Calculated properties

When F substituting for N in HfZr2N in R-3m (1 in 7) is calculated with vdW-DF-cx, the DOS near E_F (about ±0.4 eV) is 0.978 states/eV per atom.
We ran r2SCAN+rVV10 on the (110) surface of AlCo2W in P4/mmm (7.6-Å-thick slab) and found that its γ_surf is 3.37 J m-2.
We ran DFT-HSE06 on a neutral Pd vacancy (14-fold site) in Pd4Ti3 in R-3 (28-atom supercell) and found that its DOS near E_F (about ±0.4 eV) is 0.603 states/eV per atom.
We ran SG4 on Na2ScSbS4 in P2/m and found that its formation energy from the elements is -1.17 eV atom⁻¹.
We ran DFT-r2SCAN on a film with its surfaces parallel to the (100) planes of ZnAgHf (thickness ≈ 8 Å, indices referred to the ordered cell, Au substituted for the outermost Ag) and found that its WF is 3.99 eV.
When the (110) surface of Heusler AlTiZr2 (7.2-Å-thick slab) is calculated with HSEsol, the calculated E_g is 0.00 eV.
When a neutral Al-on-Y antisite (11-fold site) in AlGa2Y6 in P-62m (27-atom supercell, elemental reference states) is calculated with AM05 (remark: doubtful: it includes the strain energy of another functional's geometry), the defect formation energy is 0.76 eV.
We ran HISS on Mo5Nb2TaC8 in Pm and found that its calculated E_g is 0.00 eV.
When a substitutional Mn impurity at the Cu site in Sn4CuCo in P4/mmm (1 out of 4) is calculated with DFT (LDA) (remark: doubtful: it includes the strain energy of another functional's geometry), the substitution energy is 0.73 eV.
We ran DFT-r2SCAN on the (11-20) surface of Al4InN2P3 in R3m (7.3-Å-thick slab) and found that its calculated E_g is 1.45 eV.
When a nanosheet of titanium(II) chloride (TiCl2) in R3m (3 ML) is calculated with r2SCAN+D3(BJ), the energy of cleavage is 0.34 J m-2.
When the (110) surface of BiNbO4 in Cmc21 (11.3 Å film) is calculated with DFT-PBEsol, the ionisation energy is 6.39 eV.